DFT results

Within rev-vdW-DF2, SiH3SiHSiH3 adsorbed on Si-terminated IrSi(011) (axes b < a < c) precovered with 2.5 CH2CHCH2 per nm² (1.57 nm² cell) (remark: the layer rearranges into a higher form than its reference, and a lower one may exist; an adsorbate has partly split) is found to have a d_min(Si–Ir), adsorbate Si to surface Ir of 2.34 Å, a shortest adsorbate-surface Si-Si bond length of 2.51 Å, a d_min(H–Si), adsorbate H to surface Si of 1.70 Å, a longest Si-H bond length in the adsorbate of 1.67 Å and a maximum Si–Si bond distance in the adsorbate of 2.73 Å.